First-principles data

Crystal, Case, Functional, Remark, Ionization potential [eV]
GaN, sheet, DFT-HSE06, -, 6.09
SnCdSe2, "two-dimensional crystal, same cell size and shape as SnGeSe2", DFT-HSE06, "doubtful: the step to a band edge, which was taken from another method's bands, may not hold here", 4.29
InGaSSe, sheet, PBEsol+D3(BJ), doubtful, 5.99
PbSe, two-dimensional crystal, RPBE, -, 4.50
BiInSb2Te6, sheet, DFT-PBE, doubtful, 4.93
TiSeTe, two-dimensional crystal, DFT-HSE06, doubtful, 5.62
As2Te3, "two-dimensional crystal, uniaxial ε = -0.75% along the shortest lattice translation", DFT-HSE06, -, 4.94
ordered WS1.5Te0.5, two-dimensional crystal, DFT-r2SCAN, doubtful, 5.01
Al6TeSe3S2, two-dimensional crystal, BLYP+D3, doubtful, 5.43
GeI2, two-dimensional crystal, MS2, -, 5.99
SnSiS2Se2, "two-dimensional crystal, in-plane εxx = εyy = +6%", DFT (LDA), doubtful, 6.76
AsSbSTe2, "two-dimensional crystal, in-plane εxx = εyy = +2%", PBE+SOC, -, 5.02
Sc2SeTe2, two-dimensional crystal, DFT-PBE, doubtful, 5.40
ordered WS1.5Se0.5, two-dimensional crystal, DFT-PBEsol, doubtful, 5.37
BiTeCl, "two-dimensional crystal, uniaxial ε = +0.8% along the shortest lattice translation", DFT-PBE, doubtful, 5.83
AlBP2, two-dimensional crystal, DFT-HSE06, -, 5.67
Ge2SbAlS5, "sheet, -1.6% biaxial strain in its plane", DFT-HSE06, doubtful, 4.60
Bi2Te3, "two-dimensional crystal, in-plane εxx = εyy = +1%", SCAN, -, 5.58
ZrNCl, "sheet, +1.5% uniaxial strain in its plane, at right angles to a shortest lattice vector, other dimensions held", PBE0@PBE, -, 7.79
AlCl3, "two-dimensional crystal, in-plane εxx = εyy = +3%", HSE06@PBE, -, 9.11
WMoS4, "sheet, -1.5% uniaxial strain along a shortest lattice vector", SCAN, -, 6.06
ordered ZnSe0.75Te0.25, two-dimensional crystal, DFT-PBE, doubtful, 5.41
Sc2Se2Te, "two-dimensional crystal, in-plane εxx = εyy = +3.6%", DFT-PBEsol, -, 5.86
MgO, two-dimensional crystal, DFT-PBEsol, -, 5.02
In2Sb4Te9, two-dimensional crystal, RPBE, -, 4.66
SnS2, "two-dimensional crystal, ε = +4% along the shortest lattice translation, zero transverse strain", DFT-PBEsol, -, 6.85
MoO3, two-dimensional crystal, DFT-PBE, -, 8.49
BiPS3, two-dimensional crystal, DFT-PBE, -, 5.94
InS, "two-dimensional crystal, same cell size and shape as InSe", DFT-PBE, -, 6.26
Hf4SnSe10, two-dimensional crystal, DFT-r2SCAN, -, 5.92
WS2, two-dimensional crystal, HSE06@PBE, -, 5.90
BiSbTe3, two-dimensional crystal, DFT-PBEsol, -, 5.13